Computed values

[r²SCAN-D4//ωB97X-D3(BJ)] the product complex of the gas-phase ligand exchange V(N(CH3)2)4 + AlCl3 → V(N(CH3)2)3Cl + Al(N(CH3)2)Cl2, doublet (remark: not checked against measurements): enthalpy change from the free reactants at 298 K = -175.8 kJ mol⁻¹